Simulation summary

* ordered HfTe1.5Se1.5 (Pm): HSE06+D3(BJ) energy of mixing from HfTe3 and HfSe3 in the P-1 structure 16.04 meV/atom
* ordered HfTe0.5Se2.5 (Pm): HSE06+D3(BJ) energy of mixing from HfTe3 and HfSe3 in the P-1 structure -6.278 meV/atom